Calculations on Zr(Sc) in Sc(TeO₃)F (space group Pnna) (site 4c at 0.25 0 0.18) with r2SCAN with HSE06 band edges yield a FWHM at room temperature of the luminescence from hole capture by a centre of charge 0 of 0.85 eV. Calculations on Vac(O) in paraelectric barium aluminate (site 2c at 1/3 2/3 0.25) with r2SCAN with HSE06 band edges (remark: further charges may be stable; The perfect crystal gains by a distortion that a defect or a carrier set off in another calculation, so it is probably unstable at 0 K, and these numbers are for the undistorted form) yield an emission FWHM at room temperature for electron capture in charge state +2 of 0.78 eV. Calculations on Al(Zr) in SrZrF₆ (strontium hexafluorozirconate) (space group Cmme) with r2SCAN with HSE06 band edges (remark: further charges may be stable) yield an emission FWHM at room temperature for electron capture in charge state 0 of 0.99 eV. Calculations on Sb(Sn) in Ti₂SnO₆ (space group P3̄1m) with r2SCAN with HSE06 band edges yield a FWHM at room temperature of the luminescence from hole capture by a centre of charge -1 of 0.57 eV. With r2SCAN with HSE06 band edges, we obtain for S vacancy in ZrOS (space group P213) (remark: further charges may be stable) a FWHM at room temperature of the luminescence from hole capture by a centre of charge +1 of 0.48 eV. With DFT-HSE06, we obtain for W on La's site in hexagonal La2O3 (space group P-3m1) a FWHM at room temperature of the luminescence from hole capture by a centre of charge +2 of 0.71 eV. Calculations on La(Ba) in rhombohedral BTO with DFT-HSE06 (remark: further charges may be stable) yield a FWHM at room temperature of the luminescence from hole capture by a centre of charge 0 of 0.67 eV. With r2SCAN with HSE06 band edges, we obtain for Liᵢ in berlinite (aluminium phosphate) (remark: further charges may be stable) a FWHM at room temperature of the luminescence from hole capture by a centre of charge 0 of 1.24 eV. With r2SCAN+rVV10 with HSE06 band edges, we obtain for P on S's site in NbS3-I (space group P-1) (site 2i at 0.04 0.13 0.84) a FWHM at room temperature of the luminescence from hole capture by a centre of charge -1 of 0.25 eV. With r2SCAN with HSE06 band edges, we obtain for Hᵢ in Ba₃Te₂O₉ (space group P6₃/mmc) a FWHM at room temperature of the luminescence from hole capture by a centre of charge -1 of 0.63 eV. Calculations on Znᵢ in cubic scandia with r2SCAN with HSE06 band edges (remark: further charges may be stable) yield a FWHM at room temperature of the luminescence from hole capture by a centre of charge 0 of 0.68 eV. With r2SCAN+rVV10 with HSE06 band edges, we obtain for a vanadium-on-Mg substitution in Mg₃HgSe₄ (space group Pmn2₁) (site 4b at 0.25 0.33 0.5) a FWHM at room temperature of the luminescence from hole capture by a centre of charge 0 of 0.38 eV. With r2SCAN with HSE06 band edges, we obtain for O vacancy in HfOS (space group P213) (remark: further charges may be stable) an emission FWHM at room temperature for electron capture in charge state +2 of 0.42 eV. Calculations on Ca on Y's site in cubic Y2O3 (space group Ia-3) (site 8a at 0 0 0) with r2SCAN with HSE06 band edges (remark: further charges may be stable) yield an emission FWHM at room temperature for electron capture in charge state 0 of 0.62 eV. With r2SCAN with HSE06 band edges, we obtain for P(Si) in Ga₂Si₂O₇ (space group P2₁/c) a FWHM at room temperature of the luminescence from hole capture by a centre of charge 0 of 0.89 eV. With DFT-HSE06, we obtain for Br(Se) in 2H-molybdenum diselenide a FWHM at room temperature of the luminescence from hole capture by a centre of charge 0 of 0.21 eV. With r2SCAN with HSE06 band edges, we obtain for Naᵢ in NaZnPO₄ (sodium zinc phosphate) (space group P2₁/c) (remark: further charges may be stable) a FWHM at room temperature of the luminescence from hole capture by a centre of charge 0 of 0.90 eV. With r2SCAN with HSE06 band edges, we obtain for Vac(Si) in Zn₂GeSiN₄ (space group P2₁) (remark: further charges may be stable) a FWHM at room temperature of the luminescence from hole capture by a centre of charge 0 of 0.52 eV. With r2SCAN with HSE06 band edges, we obtain for Vac(Zn) in ZnSiAsP (space group I2₁2₁2₁) (remark: further charges may be stable) an emission FWHM at room temperature for electron capture in charge state +2 of 0.25 eV. With r2SCAN+rVV10 with HSE06 band edges, we obtain for P on Si's site in BaGeSiS4 (space group P21/m) an emission FWHM at room temperature for electron capture in charge state 0 of 0.54 eV. With r2SCAN+rVV10 with HSE06 band edges, we obtain for Mg incorporated on the Sm sublattice in SmNaSe2 (space group R-3m, no. 166) an emission FWHM at room temperature for electron capture in charge state 0 of 0.40 eV. Calculations on La(Ba) in Ba₃Lu₄O₉ (space group R32) (site 3a at 0 0 0) with r2SCAN with HSE06 band edges (remark: The perfect crystal gains by a distortion that a defect or a carrier set off in another calculation, so it is probably unstable at 0 K, and these numbers are for the undistorted form) yield a FWHM at room temperature of the luminescence from hole capture by a centre of charge 0 of 0.44 eV. With DFT-HSE06, we obtain for B(O) in Dy₂O₃ (dysprosia) (space group Ia3̄) (remark: further charges may be stable) a FWHM at room temperature of the luminescence from hole capture by a centre of charge +2 of 0.61 eV. Calculations on Hᵢ in 2-manganese tetraphosphide (space group P1̄) with r2SCAN with HSE06 band edges yield a FWHM at room temperature of the luminescence from hole capture by a centre of charge 0 of 0.37 eV.